Calculated properties

monoclinic zirconia, Li substitutional on Zr, charge -2, spin 1/2, about C1 symmetry, nucleus: Zr with 7 O at 2.05 to 2.25 Å, 2.23 Å from the atom with the most spin by r²SCAN on HSE06 geometries (remark: this charge is never the stable one) → quadrupole coupling eQVzz/h of ⁹¹Zr -25.5 MHz, net spin on the atom (in its Voronoi cell) -0.014 electrons